Calculated properties

formula	symmetry	case	theory	remark	result
Ru$_5$Sn$_2$Si	Fmmm	in the Fe$_5$Sn$_2$Si lattice	r2SCAN meta-GGA	doubtful: it relaxed to a cell whose proportions differ from the given one's by over 8%	average DOS within approximately ±0.4 eV of the Fermi level 0.871 states/eV per atom
Pt$_6$HfGe$_4$	P$\bar{6}$m2	-	WC	-	average DOS within approximately ±0.4 eV of the Fermi level 0.358 states/eV per atom
mu-phase Ta$_6$Ni$_7$	-	-	N12	-	average DOS within approximately ±0.4 eV of the Fermi level 1.049 states/eV per atom
La$_2$Al$_4$Si$_4$ON	P4/mmm	-	MS1	-	average DOS within approximately ±0.4 eV of the Fermi level 0.440 states/eV per atom
ScPd$_2$Ni	P4/mmm	ISPIN = 1	WC	-	average DOS within approximately ±0.4 eV of the Fermi level 0.950 states/eV per atom
MgCu7S5Se3	P3m1	+1.5% biaxial strain in the (0001) plane, other dimensions held	SOGGA	-	average DOS within approximately ±0.4 eV of the Fermi level 0.755 states/eV per atom; E(ε) − E(0) 4.160 meV atom⁻¹; mean in-plane stress σ$_∥$ (positive = tensile) 2.518 GPa
Cu$_2$ZnSnS$_4$	Ama2	+2.4% axial strain along [100] at fixed cross-section	GGA-PBEsol	-	average DOS within approximately ±0.4 eV of the Fermi level 0.315 states/eV per atom; E(ε) − E(0) 3.405 meV atom⁻¹; uniaxial stress σ (positive in tension) 2.351 GPa
La$_4$Cu$_4$As$_3$P	Imm2	under 6 GPa	GGA-PBEsol	-	average DOS within approximately ±0.4 eV of the Fermi level 0.619 states/eV per atom